Simulation summary

CrIr2Zn2 (I4/mmm); r²SCAN; absolute value of the nuclear quadrupole coupling constant of iridium: 31.5 MHz; highest nuclear quadrupole resonance frequency of iridium: 15.8 MHz
CaPdAu6 (P4/mmm); r²SCAN; absolute value of the nuclear quadrupole coupling constant of palladium: 6.70 MHz; highest nuclear quadrupole resonance frequency of palladium: 2.01 MHz
La2N (P-3m1); r²SCAN+rVV10; absolute value of the nuclear quadrupole coupling constant of nitrogen: 0.125 MHz; highest nuclear quadrupole resonance frequency of nitrogen: 0.123 MHz
Cs2Hg2GeI4 (I4/mmm); r²SCAN+rVV10; absolute value of the nuclear quadrupole coupling constant of mercury: 87.4 MHz; highest nuclear quadrupole resonance frequency of mercury: 43.7 MHz
YbMgAu (Pnma); r²SCAN; absolute value of the nuclear quadrupole coupling constant of gold: 192 MHz; highest nuclear quadrupole resonance frequency of gold: 108 MHz
Y5IrAu2 (Pbam); r²SCAN; absolute value of the nuclear quadrupole coupling constant of gold: 356 MHz; highest nuclear quadrupole resonance frequency of gold: 184 MHz
Zr2Ag3Au2 (Cmmm); r²SCAN; absolute value of the nuclear quadrupole coupling constant of gold: 268 MHz; highest nuclear quadrupole resonance frequency of gold: 135 MHz
Ce3Ir2B2N3 (I4/mmm); r²SCAN; absolute value of the nuclear quadrupole coupling constant of boron: 0.881 MHz; highest nuclear quadrupole resonance frequency of boron: 0.441 MHz
ZrOsAs (P-62m); r²SCAN; absolute value of the nuclear quadrupole coupling constant of osmium: 29.8 MHz; highest nuclear quadrupole resonance frequency of osmium: 16.5 MHz
Ca4MgAu (F-43m); r²SCAN; absolute value of the nuclear quadrupole coupling constant of gold: 221 MHz; highest nuclear quadrupole resonance frequency of gold: 110 MHz
K2Pd2UTe4 (C2/m); r²SCAN+rVV10; absolute value of the nuclear quadrupole coupling constant of palladium: 107 MHz; highest nuclear quadrupole resonance frequency of palladium: 28.3 MHz
SrIrGaAl3 (Pmma); r²SCAN; absolute value of the nuclear quadrupole coupling constant of iridium: 166 MHz; highest nuclear quadrupole resonance frequency of iridium: 86.2 MHz